Simulation summary

scalar-relativistic r2SCAN run on sulfur–tellurium neutral-atom pair in isolation, lowest-lying state found, unrestricted orbitals finished: total spin squared ⟨S²⟩ at an interatomic distance of 0.25 Å = 0.00, total spin squared ⟨S²⟩ at an interatomic distance of 0.3 Å = 2.00, total spin squared ⟨S²⟩ at an interatomic distance of 0.35 Å = 0.63, total spin squared ⟨S²⟩ at an interatomic distance of 0.45 Å = 2.00, total spin squared ⟨S²⟩ at an interatomic distance of 0.5 Å = 6.01, total spin squared ⟨S²⟩ at an interatomic distance of 0.6 Å = 2.01
ωB97M-V//ωB97X-D3(BJ) run on dissociative ionization of gaseous SnClI2 into SnI2 + Cl⁺ + 2 e⁻ by electron impact (remark: not checked against measurements) finished: thermochemical onset at 0 K = 15.12 eV
one-shot HSE06 on r2SCAN+rVV10 orbitals and geometries run on free-standing HfO2 slab (parent phase: tetragonal P42/nmc, orientation: (100), cation layers: 8), each surface loses 3 O per 37 Å² cell and gains 2 F per O lost, hkl referred to a 3.6 × 3.6 × 5.2 Å cell (remark: not checked against measurements; it may have no barrier to the lower form; only metastable; the k-mesh can miss a band edge) finished: electron affinity (E_vac − bulk EC), higher-E_vac face = 4.54 eV, electron affinity from the bulk CBM at the surface with the lower vacuum level = 4.36 eV
r2SCAN + T-matrix and Boltzmann transport run on ZnInGaO4 (space group R3m), Fe on Zn's site, ordered model, charge +2, 4 unpaired electrons, no free-carrier scattering, 1e20 defects/cm³ (remark: this method missed its lab check on dopants that give free carriers; the defect's scattering is probably a little low; leaves out scattering by the defect's spin or reorientation; the real, disordered material conducts heat much less well) finished: average inverse relaxation time for phonon-defect scattering at 0.5 THz (force-constant change ΔK only) = 0.029 ns⁻¹, average inverse relaxation time for phonon-defect scattering at 1 THz (force-constant change ΔK only) = 0.39 ns⁻¹, average inverse relaxation time for phonon-defect scattering at 1.5 THz (force-constant change ΔK only) = 2.5 ns⁻¹, average inverse relaxation time for phonon-defect scattering at 2 THz (force-constant change ΔK only) = 34 ns⁻¹, average inverse relaxation time for phonon-defect scattering at 3 THz (force-constant change ΔK only) = 50 ns⁻¹, average inverse relaxation time for phonon-defect scattering at 4 THz (force-constant change ΔK only) = 49 ns⁻¹
TASK on r2SCAN+rVV10 geometries run on 2H-MoS2 (P63/mmc) with P on 1% of the S sites (3.7×10²⁰ cm⁻³), bulk layered crystal, periodic array of neutral dopants, at the undoped r2SCAN+rVV10 lattice, no spin-orbit coupling (remark: not checked against measurements) finished: scattering potential of the dopant for valence band holes (product of cell volume and r.m.s. matrix element, wave vector change 0.46 Å⁻¹, 0.31 eV from the band edge) = 140 eV Å³
a collision-limit estimate on r2SCAN-D4//PBE0-D3(BJ) run on the gas-phase reaction ZnH(NMe2) → ZnH + NMe2 (remark: not checked against measurements) finished: log₁₀ of the upper-bound high-pressure-limit rate coefficient in s⁻¹ at 200 °C = -11.6, log₁₀ of the upper-bound high-pressure-limit rate coefficient in s⁻¹ at 300 °C = -6.5, log₁₀ of the upper-bound high-pressure-limit rate coefficient in s⁻¹ at 400 °C = -2.9
PBEsol ΔSCF on r2SCAN+rVV10 geometries run on H-terminated Si(110) (one H per top-layer Si atom), surface Si atom (bonded to 3 Si, and to C of the adsorbate; 0.1 Å above the adsorbate-free surface's top heavy atom) beside reacted C2H4 (turned into C2H5 (with H from the slab, on Si)), coverage = 0.80/nm2 (remark: other products may be lower) finished: Si 2p3/2 BE (vs. E_vac of the adsorbate-free surface, one-point calibration to experiment) = 104.15 eV, binding energy offset of the silicon 2p3/2 photoemission peak from the substrate's own peak = 0.12 eV
r2SCAN meta-GGA run on O interstitial in 2:3:1 (In:Ga:Zn) amorphous In-Ga-Zn oxide, peroxo site, q = 0 geometry: d(O–Ga) = 1.94 Å, d(O–In) = 2.12 Å, d(O′–Ga) = 2.00 Å, d(O′–In) = 2.61 Å (remark: a learned potential made the glass; not checked against measurements, and a related check on crystals missed; one site in one model; includes a lasting rearrangement of the glass) finished: (0/-2) charge transition level above the VBM = 0.15 eV
ωB97M-V/SMD//B3LYP-D4 with no outer waters run on aqueous [Mg(C3H2O4)(H2O)4], octahedral, singlet, ligand bound by 2 carboxyl O; ligand, in any protonation state: malonate finished: partial charge on Mg from IAO population analysis = 1.65 e, intrinsic atomic orbital charge on the malonate ligand = -1.85 e, average IAO charge per water ligand = 0.05 e, highest IAO charge on any H atom = 0.433 e
RPBE//r2SCAN+rVV10 run on clean Si(001)-2×1, reaction SiH3CH3(g) → SiH2CH3* + H* (dissociative adsorption) at the two atoms of one dimer (bare Ge and bare Ge), 2.36 nm² cell (remark: r2SCAN+rVV10 missed its lab check on barriers) finished: activation energy from the adsorbed state = 0.69 eV, saddle-point energy relative to the separated reactants = 0.68 eV, reverse barrier = 1.60 eV
ωB97X-D3(BJ) run on gaseous AlMe(NMe2)2⁺, doublet, cation of: bis(dimethylamido)(methyl)aluminium finished: minimum Hirshfeld fragment spin population ρs among the NMe₂ ligands = 0.03, maximum spin population on an individual dimethylamide ligand from Hirshfeld analysis = 0.94
r2SCAN meta-GGA run on N on O's site in amorphous In-Ga-Zn oxide (In:Ga:Zn = 10:1:1), charge -1, as a nitride ion, with N bonded to Ga at 1.86 Å, In at 2.05 Å, In at 2.13 Å, In at 2.30 Å (remark: a learned potential made the glass) finished: highest local vibrational mode frequency of the defect (harmonic, frozen host) = 775 cm-1, atoms-in-molecules (AIM) charge on that nitrogen atom = -1.54 e
r2SCAN meta-GGA run on O_i in amorphous In2O3, at a site where it rests at charge 0 as a peroxide ion, with O bonded to In at 2.20 Å, In at 2.49 Å, In at 2.58 Å, In at 2.65 Å, and O bonded to In at 2.21 Å, In at 2.27 Å, In at 2.31 Å, Fermi level at the conduction band minimum, against ½O2 (remark: a learned potential made the glass; not checked against measurements, and a related check on crystals missed; a single hole may be bound too weakly; one site in one model) finished: energy required to form the defect in charge state -1 = 1.06 eV
r2SCAN meta-GGA run on ordered Hf0.5Zr0.5O2 (space group P2_1), Al_Zr, alloy with an ordered atomic arrangement finished: distance between Al and its nearest neighbor O in the +1 charge state = 1.84 Å, displacement of Al from the lattice site in charge state +1 = 0.45 Å
B2GP-PLYP-D3(BJ)//ωB97X-D3(BJ) run on the gas-phase dissociation MoSCl2 → MoSCl + Cl (remark: not checked against measurements; spin-contaminated) finished: bond dissociation energy D_0 = 4.22 eV
r2SCAN-D4//ωB97X-D3(BJ) run on gas-phase reaction HfCl4 + SiF(OSiH3)3 → HfCl3F + SiCl(OSiH3)3, second reactant: a molecular model of a fluoride; surface modeled: silica (remark: not checked against measurements) finished: reaction enthalpy ΔHr (298 K) = 27.8 kJ/mol
B3LYP-D4/C-PCM with no outer waters run on aqueous [Al(C10H12N2O8)(OH)]²⁻, octahedral, singlet, ligand bound by 2 amine N and 3 carboxyl O; ligand, in any protonation state: ethylenediaminetetraacetate finished: harmonic wavenumber of the highest-frequency mode = 3851 cm-1
HSE06 on r2SCAN geometries run on Si (Fd-3m) doped with 1.85 at.% substitutional Ga (9.2×10²⁰ cm⁻³), periodic dopants in charge state q = 0, undoped lattice parameters from r2SCAN, w/o SOC (remark: this method missed its lab check) finished: optical m* for p-type carriers = 0.374 m_0, ħω_p = 1.84 eV
rev-vdW-DF2 run on reaction Mo((CH3)3CN)2(N(CH3)2)2(g) + 4 O3(g) → Mo(s) + 12 CO(g) + 15 H2(g) + 2 N2(g) (remark: this method missed its lab check, putting depositions too far uphill) finished: E_elec(products) − E_elec(reactants) = -8.48 eV, free energy change of the reaction at 200 °C, 1 bar of each gas = -27.87 eV, free energy change of the reaction at 300 °C, 1 bar of each gas = -31.17 eV, free energy change of the reaction at 400 °C, 1 bar of each gas = -34.48 eV
r2SCAN with HSE06 band edges run on monoclinic Ga2O3, N_i (remark: a lower state may be missing; an unsure finite-size correction; a charge may not be stable; the host's gap may be too narrow) finished: (+3/+2) charge transition level above the VBM = 1.50 eV, (+3/+2) charge transition level below the CBM = 2.70 eV
PBE0-D3(BJ) run on gaseous ScCl3(NHMe2) finished: dipole moment = 5.88 D, E_HOMO = -8.57 eV, theoretical HOMO-LUMO separation = 7.13 eV, zero-point energy (ZPE) = 261.2 kJ/mol, S°(298 K) = 443 J/(mol K), strongest IR band position (harmonic) = 447 cm-1
rev-vdW-DF2 run on AlBrCl3 on Al-terminated gamma-TiAl(110) finished: shortest Al-Ti distance (adsorbate Al, surface Ti) = 2.79 Å, shortest Al-Al bond length at the adsorbate/surface interface = 2.90 Å, shortest Br-Al distance (adsorbate Br, surface Al) = 2.52 Å, shortest Cl-Al distance (adsorbate Cl, surface Al) = 2.34 Å, Al–Br bond length in the adsorbate = 2.63 Å, maximum Al-Cl bond length within the adsorbate = 2.45 Å
r2SCAN with HSE06 band edges run on zinc-blende GaAs (space group F-43m), Be on Ga's site (remark: this method missed its lab check) finished: most positive stable charge state = 0.00 e, minimum stable charge q_min = -1 e
r2SCAN meta-GGA run on h-BN-like AlN with 16.7% La substitution on the cation sublattice, layers constrained to be planar, fully relaxed Al40La8N48 supercell, one special quasi-random structure (remark: not checked against measurements) finished: energy relative to the wurtzite phase = 336.9 meV per formula unit